We ran DFT-PBEsol on Mg$_{2}$La$_{3}$In in P4/mmm and found that its energy of formation is -0.23 eV per atom.
We ran MACE-MPA-0 (machine-learned potential) on Sc2VC2 in C2/c and found that its energy of formation is -0.58 eV per atom.
We ran SOGGA on Zr$_{2}$TaN$_{3}$ in Immm and found that its energy of formation is -1.69 eV per atom.
When VMoSe3Te in P3m1 is calculated with revTPSS (remark: doubtful: it includes the strain energy of another functional's geometry), the energy of formation is -0.61 eV per atom.
When ZrZnAg$_{2}$ in I$\bar{4}$m2 is calculated with DFT-PBEsol, the energy of formation is -0.14 eV per atom.
When HfPt$_{2}$Ag in P4/mmm is calculated with DFT-HSE06, the energy of formation is -0.88 eV per atom.
We ran rVV10 on TlHI$_{2}$ in C2/c and found that its energy of formation is -0.49 eV per atom.
We ran MACE-MPA-0 (machine-learned potential) on Sr$_{3}$Ti$_{2}$GeO$_{9}$ in P$\bar{3}$m1 and found that its energy of formation is -3.00 eV per atom.
We ran r²SCAN+D3(BJ) on ZrSn$_{2}$S$_{3}$Se$_{3}$ in P3m1 and found that its energy of formation is -0.94 eV per atom.
We ran HSE06+D3(BJ) on VSTe in P-6m2 and found that its energy of formation is -0.73 eV per atom.
When MnNiCu in I4mm is calculated with DFT-r2SCAN, the energy of formation is -0.10 eV per atom.
When PbMg$_{4}$S$_{3}$Se$_{2}$ in C2/m is calculated with PET-OMat-S (machine-learned potential), the energy of formation is -1.14 eV per atom.
When LiGaTe2 in P3m1 is calculated with PET-OMat-S (machine-learned potential), the energy of formation is -0.43 eV per atom.
We ran LAK on Cd$_{3}$HgSSe$_{3}$ in Amm2 and found that its energy of formation is -0.65 eV per atom.
We ran DFT (LDA) on Ag$_{2}$CuPSe$_{4}$ in I$\bar{4}$ and found that its energy of formation is -0.07 eV per atom.
We ran DFT-r2SCAN on Hg₃STeSe in Cc and found that its energy of formation is -0.22 eV per atom.
We ran DFT-PBEsol on NbIr$_{2}$ in Cmcm and found that its energy of formation is -0.46 eV per atom.
We ran DFT-r2SCAN on Mg$_{2}$In in Immm and found that its energy of formation is -0.11 eV per atom.
We ran vdW-DF-C09 on Na$_{2}$CaGeCl$_{6}$ in R3 and found that its energy of formation is -2.09 eV per atom.
When CaGa$_{2}$TiO$_{6}$ in R3 is calculated with DFT-r2SCAN, the energy of formation is -2.67 eV per atom.
We ran DFT-PBEsol on Ag₄CuGaAs in P4/mmm and found that its energy of formation is 0.09 eV per atom.
We ran rVV10 on Hf$_{2}$TiSe$_{4}$Te$_{2}$ in C2/m and found that its energy of formation is -1.02 eV per atom.
When HfTiAl6 in P4/mmm is calculated with DFT-r2SCAN, the energy of formation is -0.41 eV per atom.
We ran DFT-HSE06 on CaAg$_{2}$Sn in P4/mmm and found that its energy of formation is -0.22 eV per atom.
When InAsO$_{4}$ in Cmcm is calculated with DFT-PBEsol, the energy of formation is -1.45 eV per atom. Measurements on InAsO4 (phase not stated) find a formation enthalpy of -233.8 kcal/mol (298 K).
We ran r²SCAN+D3(BJ) on HfTi$_{2}$Zn$_{3}$ in P$\bar{3}$m1 and found that its energy of formation is -0.23 eV per atom.
When Li$_{2}$GeF$_{6}$ in P$\bar{3}$1m is calculated with DFT-HSE06 (remark: doubtful: it includes the strain energy of another functional's geometry), the energy of formation is -2.84 eV per atom.
When LuSi2NbO8 in I-4m2 is calculated with DFT-r2SCAN, the energy of formation is -3.20 eV per atom.
We ran RPA@r²SCAN on Ru$_{2}$Si in Fm$\bar{3}$m and found that its energy of formation is -0.01 eV per atom.
When Ca$_{4}$P$_{2}$HI in R$\bar{3}$m is calculated with DFT (LDA) (remark: doubtful: it includes the strain energy of another functional's geometry), the energy of formation is -1.25 eV per atom.
We ran AM05 on Ir$_{3}$Si$_{2}$Al in P4/mmm (remark: doubtful: it includes the strain energy of another functional's geometry) and found that its energy of formation is -0.64 eV per atom.
When Gd2S3-type Sc2O3 in Pnma is calculated with vdW-DF2, the energy of formation is -3.76 eV per atom. Experimentally, Sc2O3 (cubic, Ia-3) has a formation enthalpy of -1909 kJ/mol.